DFT results

ωB97X-D3(BJ) run on gaseous GaCl2(hfac)⁺, doublet, cation of: dichloro(hexafluoroacetylacetonato)gallium finished: gallium–chlorine distance (centre to ligand) = 2.077 Å, gallium–oxygen distance (centre to ligand) = 2.041 Å, θ(Cl–Ga–Cl) = 141 °, chlorine–gallium–oxygen angle = 104 °, θ(O–Ga–O) = 87 °
ωB97X-D3(BJ) run on intermediate species in the vapor-phase ligand exchange of NiCl2 with Ga(CH3)3 producing Ni(CH3)Cl and Ga(CH3)2Cl, triplet spin state, new bonds formed and old bonds not yet broken finished: Ga-Cl internuclear distance for the bond formed in going from reactants to products = 2.41 Å, Mayer bond order for the gallium–chlorine bond established in the course of the reaction = 0.42